Calculated properties

Ti-V-Ni compound Ti2VNi (space group P4/mmm); HISS; average volume per atom 13.9 A^3/atom